Calculated properties

barium gallium tantalum oxide (Ba2GaTaO6) [#225] by DFT (PBEsol) => average volume per atom 13.0 Å^3/atom
FePt3Pd12 intermetallic [#123], on the lattice of FePt3Ni12 by DFT (PBEsol) (remark: doubtful) => net magnetic moment μ 0.26 μB per atom
MnPd5Co6 intermetallic [#65] by PET-OMat-S (machine-learned potential) => softest optical mode frequency at q = 0 (negative if unstable) 85.56 1/cm
tantalum manganese selenide (TaMnSe5) [#11], spins alternating (010) planes by DFT (LDA) => mean density of states in a window of roughly ±0.4 eV centred on EF 0.405 states/eV per atom, maximum site-projected spin moment 3.156 μB